Simulation summary

r²SCAN on HSE06 geometries gives an oxygen divacancy (V_O–V_O) in bixbyite Y2O3 (charge -1, spin 1/2, about C2 symmetry, nucleus: Y with 6 O at 2.24 to 2.38 Å, 3.95 Å from the atom with the most spin, mean of 2 alike) (remark: hardly checked against measurements for such a metal; the orbital term is left out, and may be large; the isotropic part lacks core polarization) an isotropic HFCC of ⁸⁹Y of -1.31 MHz and an axial component b of the ⁸⁹Y hyperfine tensor (where A∥ = a + 2b) of -1.21 MHz.